Q: What does r2SCAN+rVV10 give for epitaxial Al strained to the in-plane lattice of Pt(111) (θ = 3 ML) (remark: the slab's magnetism may be an artefact)?
A: The E_vac − EF is 3.84 eV, the closest film–substrate contact to Pt, first film layer is 2.52 Å and the top-layer spin magnetic moment per atom (Hirshfeld, absolute value) is 0.00 Bohr magnetons.

Task: estimate the r2SCAN+rVV10 result for S-covered Al(110) at a coverage of 1.1 S atoms/nm², starting from the clean surface (lateral cell area of 0.90 nm²) (remark: this method missed its lab check on level shifts).
Answer: φ 4.54 eV and ΔΦ relative to the unmodified surface 0.36 eV